First-principles data

According to DFT (r2SCAN), the Ba-Mg-Pd-Au compound BaMgPdAu (R3m, No. 160) has a Fermi-level DOS projected onto Ba 5d orbitals (per eV per Ba atom) of 0.40, a Fermi-level DOS projected onto Pd 4d orbitals (per eV per Pd atom) of 0.093 and a Fermi-level DOS projected onto Au 5d orbitals (per eV per Au atom) of 0.036. According to DFT (r2SCAN), SrAu2Ge2 (P4/nmm) has a Fermi-level DOS projected onto Sr 4d orbitals (per eV per Sr atom) of 0.31, a Fermi-level DOS projected onto Au 5d orbitals (per eV per Au atom) of 0.12, a Fermi-level DOS projected onto Ge 4s orbitals (per eV per Ge atom) of 0.061 and a Fermi-level DOS projected onto Ge 4p orbitals (per eV per Ge atom) of 0.46. According to DFT (r2SCAN), the Sc-Pd-Ag compound ScPd₄Ag (C2/m, No. 12) has a Fermi-level DOS projected onto Sc 3d orbitals (per eV per Sc atom) of 0.36, a Fermi-level DOS projected onto Pd 4d orbitals (per eV per Pd atom) of 0.22 and a Fermi-level DOS projected onto Ag 4d orbitals (per eV per Ag atom) of 0.062. According to DFT (r2SCAN), NdMn2 (Ama2) has a Fermi-level DOS projected onto Nd 5d orbitals (per eV per Nd atom) of 0.75 and a Fermi-level DOS projected onto Mn 3d orbitals (per eV per Mn atom) of 0.36. At the DFT (r2SCAN) level, the zirconium niobium telluride Zr₄NbTe₄ (I4/m, No. 87) shows a Fermi-level DOS projected onto Zr 4d orbitals (per eV per Zr atom) of 0.77, a Fermi-level DOS projected onto Nb 4d orbitals (per eV per Nb atom) of 0.46, a Fermi-level DOS projected onto Te 5s orbitals (per eV per Te atom) of 0.004 and a Fermi-level DOS projected onto Te 5p orbitals (per eV per Te atom) of 0.083. At the DFT (r2SCAN) level, the Ca-Ni-Zn compound Ca₃Ni₈Zn (R3m, No. 160) shows a Fermi-level DOS projected onto Ca 3d orbitals (per eV per Ca atom) of 0.20, a Fermi-level DOS projected onto Ni 3d orbitals (per eV per Ni atom) of 0.79 and a Fermi-level DOS projected onto Zn 3d orbitals (per eV per Zn atom) of 0.004. According to r2SCAN+rVV10, FeInO (P4/mmm) has a Fermi-level DOS projected onto Fe 3d orbitals (per eV per Fe atom) of 0.40, a Fermi-level DOS projected onto In 5s orbitals (per eV per In atom) of 0.064, a Fermi-level DOS projected onto In 5p orbitals (per eV per In atom) of 0.55 and a Fermi-level DOS projected onto O 2p orbitals (per eV per O atom) of 0.10. At the DFT (r2SCAN) level, the Ti-Pd-Be compound TiPd₃Be₂ (P4/mmm, No. 123) shows a Fermi-level DOS projected onto Ti 3d orbitals (per eV per Ti atom) of 0.84 and a Fermi-level DOS projected onto Pd 4d orbitals (per eV per Pd atom) of 0.14. According to DFT (r2SCAN), HfFe3Si2 (C2/m) has a Fermi-level DOS projected onto Hf 5d orbitals (per eV per Hf atom) of 0.41, a Fermi-level DOS projected onto Fe 3d orbitals (per eV per Fe atom) of 0.46 and a Fermi-level DOS projected onto Si 3p orbitals (per eV per Si atom) of 0.15. At the DFT (r2SCAN) level, Zr5TiIn3 (P63/mcm) shows a Fermi-level DOS projected onto Zr 4d orbitals (per eV per Zr atom) of 1.14, a Fermi-level DOS projected onto Ti 3d orbitals (per eV per Ti atom) of 0.68, a Fermi-level DOS projected onto In 5s orbitals (per eV per In atom) of 0.020 and a Fermi-level DOS projected onto In 5p orbitals (per eV per In atom) of 0.19. According to DFT (r2SCAN), the Cr-Pd-Al compound CrPd₉Al₂ (P4/mmm, No. 123) has a Fermi-level DOS projected onto Cr 3d orbitals (per eV per Cr atom) of 1.00, a Fermi-level DOS projected onto Pd 4d orbitals (per eV per Pd atom) of 0.75 and a Fermi-level DOS projected onto Al 3p orbitals (per eV per Al atom) of 0.12. According to DFT (r2SCAN), the Sr-Ni-Pd-In compound SrNiPd₂In₄ (R3̄m, No. 166) has a Fermi-level DOS projected onto Sr 4d orbitals (per eV per Sr atom) of 0.36, a Fermi-level DOS projected onto Ni 3d orbitals (per eV per Ni atom) of 0.50, a Fermi-level DOS projected onto Pd 4d orbitals (per eV per Pd atom) of 0.19, a Fermi-level DOS projected onto In 5s orbitals (per eV per In atom) of 0.054 and a Fermi-level DOS projected onto In 5p orbitals (per eV per In atom) of 0.33. According to DFT (r2SCAN), the La-Y-Sn compound La₃YSn₂ (Ibam, No. 72) has a Fermi-level DOS projected onto La 5d orbitals (per eV per La atom) of 0.76, a Fermi-level DOS projected onto La 4f orbitals (per eV per La atom) of 0.079, a Fermi-level DOS projected onto Y 4d orbitals (per eV per Y atom) of 0.98, a Fermi-level DOS projected onto Sn 5s orbitals (per eV per Sn atom) of 0.011 and a Fermi-level DOS projected onto Sn 5p orbitals (per eV per Sn atom) of 0.18. According to DFT (r2SCAN), the barium palladium germanide BaPd₂Ge₂ (I4/mmm, No. 139) has a Fermi-level DOS projected onto Ba 5d orbitals (per eV per Ba atom) of 0.51, a Fermi-level DOS projected onto Pd 4d orbitals (per eV per Pd atom) of 0.34, a Fermi-level DOS projected onto Ge 4s orbitals (per eV per Ge atom) of 0.055 and a Fermi-level DOS projected onto Ge 4p orbitals (per eV per Ge atom) of 0.61. At the DFT (r2SCAN) level, the strontium zinc germanide SrZnGe (P6₃/mmc, No. 194) shows a Fermi-level DOS projected onto Sr 4d orbitals (per eV per Sr atom) of 0.24, a Fermi-level DOS projected onto Zn 3d orbitals (per eV per Zn atom) of 0.003, a Fermi-level DOS projected onto Ge 4s orbitals (per eV per Ge atom) of 0.001 and a Fermi-level DOS projected onto Ge 4p orbitals (per eV per Ge atom) of 0.086. According to DFT (r2SCAN), the yttrium magnesium carbide Y₈MgC₄ (C2/m, No. 12) has a Fermi-level DOS projected onto Y 4d orbitals (per eV per Y atom) of 0.65 and a Fermi-level DOS projected onto C 2p orbitals (per eV per C atom) of 0.068.